First-principles data

Compound; Space group; Case; Theory; Result
monoclinic Li4Ba3Bi4; C2/m; Sb_Bi (6-fold site), 1 in 12; r2SCAN; electronic density of states near the Fermi level (within about 0.4 eV) 0.162 states/eV per atom
monoclinic Bi3SeS3; P21/m; (010) slab, 3.8 Å film; HSEsol; calculated electronic band gap 0.00 eV
tetragonal Ti2ZnSn; I4/mmm; Zr_Ti, 1 in 18; TM; electronic density of states near the Fermi level (within about 0.4 eV) 0.783 states/eV per atom
hexagonal Sc6PtSeS; P-6; -; MS0; "electronic density of states near the Fermi level (within about 0.4 eV) 0.964 states/eV per atom; energy relative to the composition-weighted average of Sc6PtSe2 and Sc6PtS2 in their P-62m forms 1.895 meV/atom"